| Compound | Space group | Functional | Nearest-neighbour Co–F distance [Å] | Nearest-neighbour Ba–F distance [Å] |
|---|---|---|---|---|
| Ba<sub>2</sub>CoF<sub>6</sub> | P-1 | r²SCAN+U | 1.96 | 2.59 |